Computed values

Q: What does PBE0@PBE give for CsReS₄ in I4₁/amd, No. 141?
A: The calculated band gap is 2.63 eV.

Q: What does DFT (PBEsol) give for marcasite-type FeP2 in Pnnm (+3% biaxial strain in the (001) plane)?
A: The calculated band gap is 0.22 eV.
As measured, unstrained FeP2 (C18, Pnnm) has a band gap of 0.4 eV.

Q: What does GW (G0W0@PBE) give for ordered Sc₀.₅In₀.₅N in R3̄m, No. 166?
A: The calculated band gap is 2.97 eV.

Q: What does B3LYP give for rock-salt AlN?
A: The calculated band gap is 6.36 eV.
Experimentally, AlN (phase not stated) has a band gap of 6.2 eV (extrapolated to 0 K, Varshni fit).

Task: estimate the WC result for CoIrNi₂Si₄ in Pm, No. 6 ((001)-plane biaxial strain: +2.4%).
Answer: calculated band gap 0.00 eV

Task: estimate the HSEsol result for Al₂As₆B₃Ga in P3m1, No. 156.
Answer: calculated band gap 0.87 eV

Q: What does HSE03 give for CSi₁₃ in R3, No. 146?
A: The calculated band gap is 1.12 eV.

Q: What does GW (G0W0@PBE) give for InP in R-3m?
A: The calculated band gap is 0.93 eV.
As measured, InP (phase not stated) has a band gap of 1.37 eV (4 K, direct).